Computed values

Within r²SCAN, an In atom (bonded to 6 O at 2.07 to 2.42 Å) in amorphous InGaZnO4 (cooled at 270 K/ps) (defect-free, quenched sample 3) (remark: such values missed their lab check, which had only other elements; a learned potential made the glass) is found to have a quadrupole coupling C_Q of ¹¹⁵In of 227 MHz and a field-gradient asymmetry η of 0.73.